Computed values

| Formula | Symmetry | Theory | Result |
|---|---|---|---|
| Sr2In3Bi2 | C2/m | r2SCAN+rVV10 | absorption of a small sphere in water (400 to 700 nm) 14 μm²/μm³; absorption of a small sphere in water (700 to 1350 nm) 4.9 μm²/μm³ |
| BaTiO3 | C2/c | DFT-r2SCAN | hole mass (at 13° from c) 6.8 m_e; hole mass (at 13° from the normal to the bc plane) 12 m_e; hole mass (along b) 26 m_e |
| post-perovskite CaRhO3 | - | DFT-r2SCAN | field gradient Vzz (Ca) 0.65 ×10²¹ V/m²; field gradient's asymmetry (Ca) 0.63; quadrupole coupling size (Ca) 0.639 MHz; highest NQR line (Ca) 0.131 MHz; field gradient Vzz (Rh) -5.34 ×10²¹ V/m²; field gradient's asymmetry (Rh) 0.16 |
| Pt7GaGe2Bi2 | I4/mmm | DFT-r2SCAN | absorption of a small sphere in water (400 to 700 nm) 13 μm²/μm³; absorption of a small sphere in water (700 to 1350 nm) 4.6 μm²/μm³ |
| Ba2CuZn3 | Fmmm | DFT-r2SCAN | resistivity times mean free path along worst axis 18.1 ×10⁻¹⁶ Ω m² |
| La2GeTe | Pmmn | r2SCAN+rVV10 | states at the Fermi level per eV per atom of its element (La 5d) 0.072; states at the Fermi level per eV per atom of its element (La 4f) 0.018; states at the Fermi level per eV per atom of its element (Ge 4s) 0.00; states at the Fermi level per eV per atom of its element (Ge 4p) 0.16; states at the Fermi level per eV per atom of its element (Te 5s) 0.00; states at the Fermi level per eV per atom of its element (Te 5p) 0.029 |
| CsAuSeS2 | C2/c | r2SCAN+rVV10 | mean Bader charge (Cs) 0.83 e; mean Bader charge (Au) 0.05 e; mean Bader charge (Se) 0.07 e; mean Bader charge (S) -0.47 e |
| Sr6FeRu2O12 | C2/m | r2SCAN+U | energy of formation -2.51 eV per atom |
| SrNiGa3 | Cmcm | DFT-r2SCAN | field gradient Vzz (Sr) 1.60 ×10²¹ V/m²; field gradient's asymmetry (Sr) 0.81; quadrupole coupling size (Sr) 11.8 MHz; highest NQR line (Sr) 1.86 MHz; field gradient Vzz (Ni) -1.81 ×10²¹ V/m²; field gradient's asymmetry (Ni) 0.17 |
| CaNb2F12 | C2 | r2SCAN+rVV10 | nearest neighbours (Nb–F) 1.84 Å; nearest neighbours (Ca–F) 2.25 Å |
| V2MoCr | R-3m | DFT-r2SCAN | permittivity at 633 nm (ε1) 5.9; permittivity at 633 nm (ε2) 32 |
| Na3NbS4 | Fdd2 | DFT-r2SCAN | mean Bader basin volume (Na) 9.9 Å³; mean Bader basin volume (Nb) 14.3 Å³; mean Bader basin volume (S) 36.8 Å³ |